According to r²SCAN, MgAlCm3S7 [#173] has an enthalpy of formation of -2.0 eV per atom.